Computed values

Q: What does DFT (r2SCAN) give for HNNb2 (P63/mmc)?
A: The net magnetic moment μ is 0.00 μB/atom.